Formula  Symmetry  System  Theory  Remark  Result
rhombohedral CsAuBr6  R-3  -  DFT-r2SCAN  -  computed smallest direct gap 0.874 eV
Ca4P2O  I4/mmm  -  PET-OMAD-S (machine-learned potential)  -  shear modulus (Hill average) 45.80 GPa; Young's modulus (Hill average) 110.9 GPa; elastic constant C11 140.4 GPa; elastic constant C12 25.65 GPa; elastic constant C13 29.88 GPa; elastic constant C33 123.6 GPa
tetragonal CdZnSi2P4  I-4  -  r2SCAN+D3(BJ)  -  volume 19.8 Å³ per atom
HfZr3C2N2  Pmmm  -  r2SCAN+SOC  -  density of states within about 0.2 eV of the Fermi level 0.228 states/eV per atom
orthorhombic Sc3TiN4  Cmmm  -  DFT-r2SCAN  -  density of states within about 0.2 eV of the Fermi level 0.179 states/eV per atom
Sr2CAs2BrI  Cm  -  TASK  doubtful  mean electron mass 2.61 electron masses
PNO  Cc  +1.5% biaxial strain in the (001) plane  DFT-PBEsol  without LO-TO splitting  top optical phonon 1286 cm⁻¹
tetragonal Y3Lu3Ru4In2  I4/mmm  -  PET-MAD-S 1.6 (machine-learned potential)  -  bulk modulus 89 GPa